chlorine-assisted activation H₂* + Cl* → HCl* + H* on Rh(211) precovered with 5.6 Cl per nm², simulation cell of 1.07 nm² in the surface plane by RPBE//rev-vdW-DF2 (remark: not checked against measurements) => Δ_rE for separately adsorbed species -0.11 eV
an extra Mn atom in amorphous HfSiO4, charge 0, mean over cells' lowest sites by r2SCAN (remark: a learned potential made the glass) => Bader charge of Mn 1.45 e, N↑ − N↓ 5 μB
Zr/o-Hf₀.₅Zr₀.₅O₂/Zr stack in short circuit ((001)-oriented Pca2_1 film, (0001)-oriented metal), 8 cation planes thick, ordered alloy, hcp Zr strained to fit the film, abrupt single-domain model, polarization counted from cubic fluorite, polarized from bottom to top, with one O moved from the film's outermost layer into the electrode at the top interface, one per 79 Å², neutral cell, planes counted from the interface that the polarization points away from by r²SCAN+rVV10 (remark: not checked against measurements; the electrode is strained by up to 6.6%; an electrode reconstructed) => out-of-plane polar displacement of cations relative to anions in cation layer 2 0.31 Å, out-of-plane polar displacement of cations relative to anions in cation layer 3 0.31 Å, out-of-plane polar displacement of cations relative to anions in cation layer 4 0.31 Å, out-of-plane polar displacement of cations relative to anions in cation layer 5 0.31 Å, out-of-plane polar displacement of cations relative to anions in cation layer 6 0.32 Å, out-of-plane polar displacement of cations relative to anions in cation layer 7 0.32 Å
reaction Al(iPr-amd)I* → Al(iPr-amd)* + I* on Al/Cu-terminated η2-CuAl(001) (axes b < c < a), iPr-amd: N,N'-diisopropylacetamidinate by optB88-vdW//rev-vdW-DF2 (remark: the same calculation in rev-vdW-DF2 missed its lab check; the top lies below the separated reactants or products) => reaction barrier measured from the adsorbed reactant 0.46 eV
amorphous HfO2 on amorphous InGaZnO4, O atom (bonded to 1 Zn at 2.06 Å and 3 In at 2.12 to 2.18 Å; 5.3 Å from the defect's centre; 4.7 Å into the amorphous InGaZnO4 from the other interface) at an O vacancy (charge +2; 6.3 Å into the amorphous InGaZnO4 from the interface) in a stack by r²SCAN ΔSCF on HSE06 geometries (remark: atoms' shifts narrowly missed their lab check; one small model of the interface; includes a wider rearrangement of the stack; atoms move off their sites) => O 1s XPS peak shift toward higher binding energy from the average position inside the amorphous InGaZnO₄ before the defect is introduced 0.31 eV
planar-constrained hexagonal h-AlN with 16.7% of the cations replaced by Zn and 16.7% by Hf, in-plane lattice fixed to that of wurtzite (0001) at +3% biaxial strain, one Al₃₂Zn₈Hf₈N₄₈ special quasirandom structure by r²SCAN+rVV10 => effective coordination of Al atoms 3.9, average bond length of Al 1.909 Å, effective coordination of Zn atoms 4.0, average bond length of Zn 2.025 Å, effective coordination of Hf atoms 4.5, average bond length of Hf 2.063 Å
α-cristobalite SiO₂(101) surface with 4.9 single silanol groups per nm², Zr atom (in a molecule with no bond to the surface; bonded to 3 N and 5 C) of intact adsorbed ZrCp(NMe2)3, coverage 0.61 × 10¹⁴ cm⁻² by r²SCAN ΔSCF on r²SCAN+rVV10 geometries (remark: its lab check passed, but had no case like this; its calibration, in a metal, may not carry over; at best metastable, as a reacted form is lower; less sure for a transition metal in a compound) => Zr 3d5/2 core ionization energy (relative to the vacuum level of the surface with no adsorbate, calibrated using one experimental peak) 186.20 eV
wurtzite AlN [P63mc], Zr on Al's site next to a vacancy of Al, charge 0, spin 1, about Cs symmetry, nucleus: N with 2 Al at 1.81 Å and 1 Zr at 1.95 Å, 3.31 Å from the atom with the most spin by r²SCAN on HSE06 geometries (remark: in a test radical the isotropic part was over 25% off the all-electron value) => ¹⁴N isotropic hyperfine coupling constant 3.21 MHz, ¹⁴N anisotropic hyperfine constant b (A∥ = a + 2b) 1.23 MHz
regular Si–O bond in the interfacial region of HfO₂ on Si(001), 0.1 Å into the Si from interface 2, the lower (001) face of Si against HfO2, total charge 0, reaction: Si-O + H2 → Si-H + H-O by r²SCAN + harmonic transition-state theory (remark: one path at one site in one model; only H's modes are counted; no tunnelling; not checked against measurements) => KIE (k_H/k_D) of the forward reaction at 125 °C 1.4, KIE (k_H/k_D) of the forward reaction at 400 °C 1.6
cubic molybdenum [Im-3m], O-O pair (interstitial O), 108-site supercell, 3.87 Å apart, sharing 1 host neighbour, one O beside 4 Mo, one O beside 5 Mo by PBEsol on rescaled r²SCAN geometries (remark: not checked against measurements; the interaction reaches far, so further shells and periodic images may matter) => binding energy E_b (positive values indicate an attractive interaction) 0.386 eV
bare Al(111), ordered monolayer of the phosphonic acid C12H24F3O3P (R-PO(OH)2 → RPO3H* + ½ H2, R = 12,12,12-trifluorododecyl), 4.84 molecules per nm², 1 per cell by optB88-vdW on rev-vdW-DF2 geometries (remark: not checked against measurements; a thicker slab binds a little more weakly) => energy of reaction per attached molecule starting from the unfunctionalised substrate and the gas (negative if downhill) -4.00 eV
amorphous-phase ZnSnO₃, reaction Zn-O + H2 → Zn-H + H-O of one molecule with one Zn-O bond, for one 2.07 Å Zn–O bond chosen for a low-energy transition state, attacked Zn bonded to 4 O, leaving O bonded to 3 Zn and 1 Sn at 97°, 111° and 125° to that bond by transition-state theory on r²SCAN+rVV10 (remark: not checked against measurements; a learned potential made the glass; other bonds change too; reducing the cations instead may be far more favourable; no tunnelling or back reaction) => log10 of the attempt frequency in s⁻¹ at 25 °C, including the zero-point energy factor 13.2, log10 of the attempt frequency in s⁻¹ at 400 °C, including the zero-point energy factor 12.8, log10 of the attempt frequency in s⁻¹ at 900 °C, including the zero-point energy factor 12.6